At the DFT (r2SCAN) level, one additional C atom incorporated in an amorphous Ta4N5 matrix (in one cell, at the highest saddle of the easiest endless path, with nearby atoms N 1.44, Ta 2.03, Ta 2.16, Ta 2.26, Ta 2.44 Å away, without zero-point energy) (remark: not checked against measurements; for H in metallic glasses such barriers are mostly above the measured ones; a learned potential made the glass) shows an activation energy of permeation (per atom, from diamond) of 3.15 eV.